Simulation summary

Formula; Space group; System; Functional; Remark; Result
Zr2Si3C4Ge; R3m, no. 160; pressurized to 6 GPa; HSE; -; calculated band gap 0.00 eV
Nb5TaZr2Se12; P1, no. 1; -; r²SCAN+rVV10; doubtful: it includes the strain energy of another functional's geometry; energy of formation -1.02 eV per atom
AlGa3N4; P-43m, no. 215; (001) plane strained biaxially by +2.4%; GGA-PBEsol; -; volume 11.4 Å³ per atom
zinc-blende MgSe; -; -; GGA-PBEsol; -; "mean lattice thermal conductivity at 300 K 18.40 W/(m K); mean lattice thermal conductivity at 300 K with a single isotope of each element 19.69 W/(m K)"
ZrHfSi4C6; Cm, no. 8; -; mBEEF; -; volume 12.0 Å³ per atom
Al2Mg6Sr; P4/mmm, no. 123; -; GGA-PBEsol; -; volume 24.0 Å³ per atom
MnCaF6; R-3, no. 148; under uniaxial strain of -3% in the [0001] direction; GGA-PBEsol; -; lowest optical phonon at the zone centre (negative if imaginary) 70.78 cm⁻¹
Al8Sr3Ba; P3m1, no. 156; -; GGA-PBEsol; -; "density of states within about 0.4 eV of the Fermi level 0.502 states/eV per atom; shear modulus (Hill average) 34.05 GPa; Young's modulus (Hill average) 83.05 GPa; elastic constant C11 105.1 GPa; elastic constant C12 22.59 GPa; elastic constant C13 27.32 GPa"
Sc6In4AlGa; I4/mmm; -; HSE; -; energy of formation -0.52 eV per atom
Ag2BaSiS2Te2; C2, no. 5; -; HSE; -; "lattice constant a 9.896 Å; lattice constant b 8.392 Å; lattice constant c 7.161 Å; density 5.179 g/cm³; mean distance to the nearest neighbour 2.498 Å; β of the conventional cell 130.9 °"
In3PdLa; I4mm, no. 107; -; GGA-PBEsol; -; "elastic constant C33 104.0 GPa; elastic constant C44 19.97 GPa; Drude plasma energy (mean over directions) 4.534 eV; Drude plasma energy (in the basal plane) 4.679 eV; Drude plasma energy (along c) 4.228 eV; resistivity times mean free path, ρλ (mean over directions) 15.61 10⁻¹⁶ Ω m²"
CdSr2AsSb; Cmc21, no. 36; -; DFT-LDA; -; energy of formation -0.94 eV per atom
TiAg2BeSe4; I-4, no. 82; -; HLE16; -; calculated band gap 1.15 eV
Cu3Sr; R-3m, no. 166; -; PET-OMat-S (machine-learned potential); -; "shear modulus (Hill average) 22.70 GPa; Young's modulus (Hill average) 59.64 GPa; elastic constant C11 123.4 GPa; elastic constant C12 58.12 GPa; elastic constant C13 16.00 GPa; elastic constant C33 79.99 GPa"
Zn4AsPN6; Cm; +1% biaxial strain in the (010) plane; HSE03; -; calculated smallest direct gap 3.571 eV
Ta2W2Si7Ge; I4mm, no. 107; -; HSE; -; density of states within about 0.4 eV of the Fermi level 0.178 states/eV per atom